Simulation summary

NiPO₄ (I4₁md)
functional: OFR2
maximum spin magnetic moment on a single atom: 0.878 μB

HfTe₅ (Cmcm), uniaxial strain ε = -4.5% along [100]
functional: PET-MAD-S 1.6+D3(BJ) (machine-learned potential)
E_strain: 13.88 meV atom⁻¹
tension-positive uniaxial stress: -3.087 GPa

Nb3VO10 (P1)
functional: HSE
calculated band gap Eg: 3.4 eV

IrPt₂AgAl₄ (Pmmm)
functional: GGA-PBEsol
crystal density: 11.49 g cm⁻³
mean distance to the closest neighbouring atom: 2.640 Å
a-axis length: 3.007 Å
unit-cell parameter b: 5.838 Å
lattice constant c: 6.568 Å
mean Ir-site bond distance (CN = 8): 2.634 Å

ordered Cs₂Se₀.₂₅S₀.₂₅Te₀.₅ (P2/m)
functional: r2SCAN+rVV10
me*: 0.33 m₀

KAgO₂ (Pmmm), -3% biaxial strain parallel to (001), zero out-of-plane strain
functional: SCAN
me*: 0.73 m₀

Zr₄MoGa₃ (I4/mcm), P = 8 GPa
functional: HSE12s
mean atomic volume: 18 A^3/atom

Ta₂Co₂Al (P4/mbm)
functional: TPSS
density of states N(E) averaged over approximately EF ± 0.2 eV: 0.622 states/eV per atom

CsAsS3 (Immm)
functional: GGA-PBEsol
hole eff. mass (directional harmonic avg.): 1.037 m₀

ScVNO (P4/mmm), keeping the LuVNO lattice
functional: PBEsol+DMFT
largest screened d-shell local moment in the paramagnetic phase: 2.835 μB
maximum instantaneous local moment of a d shell: 2.940 μB

C22H12Se4 (P-1), on the lattice of C22H12S4
functional: SG4
hole eff. mass (directional harmonic avg.): 1.877 m₀

MgMnCu4Zn2 (P4/mmm), -3% biaxial strain in the (100) plane
functional: r²SCAN
net magnetic moment μ: 0.0 Bohr magnetons per atom